bismuth antimonide (BiSb) (R3m), [0001] axis strained uniaxially by +4.5% by PW91 => lowest Γ-point phonon frequency excluding acoustic modes (imaginary reported as negative) 99.60 1/cm
VTaN2 (Pmm2), [100] axis strained by -3%, remaining dimensions unchanged by PET-OMAD-S (machine-learned potential) => lowest Γ-point phonon frequency excluding acoustic modes (imaginary reported as negative) 243.5 1/cm
GaIn2As3 (Imm2) by SevenNet-l3i5 (machine-learned potential) => lowest Γ-point phonon frequency excluding acoustic modes (imaginary reported as negative) 57.05 1/cm
ordered AlAs0.5Sb0.5 (R3m), +1.6% biaxial strain parallel to (10-10) by DFT (PBE) => lowest Γ-point phonon frequency excluding acoustic modes (imaginary reported as negative) 61.15 1/cm
ordered AlAs0.75Sb0.25 (Pmm2) by DFT (PBEsol) => lowest Γ-point phonon frequency excluding acoustic modes (imaginary reported as negative) 64.22 1/cm
Al4P2AsSb (P-42m) by DFT (LDA) => lowest Γ-point phonon frequency excluding acoustic modes (imaginary reported as negative) 83.50 1/cm
WCo7 (P4/mmm) by SevenNet-l3i5 (machine-learned potential) => lowest Γ-point phonon frequency excluding acoustic modes (imaginary reported as negative) 81.55 1/cm
tantalum diarsenide (TaAs2) (I4/mmm) by PBE+D3(BJ) => lowest Γ-point phonon frequency excluding acoustic modes (imaginary reported as negative) 170.3 1/cm